crystal; symmetry; theory; result
PbCaLi2; Fm-3m; r2SCAN meta-GGA; "mass density 5.07 g/cc; energy above the convex hull of competing phases -36 meV/atom; cohesive energy per atom 2.54 eV/atom; D(E_F) 0.02 per eV per atom"
BAsO3; P2_13; r2SCAN meta-GGA; atomic volume 22.4 Å3/atom
RuMnMg2Ge2; P4/nmm; r2SCAN meta-GGA; formation energy -0.33 eV/atom
V2CrB6; P6/mmm; r2SCAN meta-GGA; bulk modulus 273 GPa
CsRb4F5; R-3m; G0W0 with spin-orbit coupling; calculated bandgap energy 9.49 eV
MgCN2; R-3m; HSE06 hybrid DFT; calculated bandgap energy 5.05 eV
Au2NaP3; C2/c; r2SCAN+rVV10, under hydrostatic pressure; bulk modulus K under hydrostatic loading 52 GPa
WCuKS4; I-4; r2SCAN meta-GGA; magnetization M 0.00 Bohr magnetons per atom
Sb2SeS2; P21; r2SCAN meta-GGA; magnetization M 0.00 Bohr magnetons per atom
NiSr2O2Cl2; I4/mmm; HSE06 hybrid DFT; calculated minimum direct energy gap 3.54 eV
Tl2Mg3Te4; P42/nnm; r2SCAN+rVV10; formation energy -0.72 eV/atom
Ca4Bi2N; I4/mmm; GGA-PBE; atomic volume 27.5 Å3/atom